First-principles data

1. Sb substituting for Ti in amorphous Ru50Ti50, averaged over the different sites: r2SCAN (remark: not checked against measurements; a learned potential made the glass; only 1 site gave a value; sites were chosen for an easy hop of the host's atom) defect-pair binding energy with a neighbouring V_Ti (positive: attractive, negative: repulsive) 0.39 eV, activation barrier for a jump into an adjacent vacant Ti site 0.80 eV
2. Li on Ti's site in amorphous TiB2, mean over sites: r2SCAN (remark: not checked against measurements; a learned potential made the glass; sites were chosen for an easy hop of the host's atom) defect-pair binding energy with a neighbouring V_Ti (positive: attractive, negative: repulsive) 0.00 eV
3. Cu substituting for Ti in amorphous TiN, averaged over the different sites: RPBE on r2SCAN geometries (remark: not checked against measurements; a learned potential made the glass; only 2 sites gave a value; sites were chosen for an easy hop of the host's atom) defect-pair binding energy with a neighbouring V_Ti (positive: attractive, negative: repulsive) 0.01 eV
4. K substituting for Ti in amorphous TiB2, averaged over the different sites: r2SCAN (remark: not checked against measurements; a learned potential made the glass; some hops differ from the host atom's; sites were chosen for an easy hop of the host's atom) defect-pair binding energy with a neighbouring V_Ti (positive: attractive, negative: repulsive) 0.64 eV, ΔEa vs Ti self-diffusion, vacancy hop (barrier difference − binding) -1.64 eV
5. Sb substituting for Ti in amorphous Ti38B25N37, averaged over the different sites: r2SCAN (remark: not checked against measurements; a learned potential made the glass; some hops differ from the host atom's; sites were chosen for an easy hop of the host's atom) defect-pair binding energy with a neighbouring V_Ti (positive: attractive, negative: repulsive) 0.67 eV, ΔEa vs Ti self-diffusion, vacancy hop (barrier difference − binding) -0.90 eV
6. Nb on Ti's site in amorphous Ti38B25N37, mean over sites: r2SCAN (remark: not checked against measurements; a learned potential made the glass; sites were chosen for an easy hop of the host's atom) defect-pair binding energy with a neighbouring V_Ti (positive: attractive, negative: repulsive) -0.01 eV
7. Pd substituting for Ti in amorphous TiSi, averaged over the different sites: RPBE on r2SCAN geometries (remark: not checked against measurements; a learned potential made the glass; some hops differ from the host atom's; sites were chosen for an easy hop of the host's atom) defect-pair binding energy with a neighbouring V_Ti (positive: attractive, negative: repulsive) -0.01 eV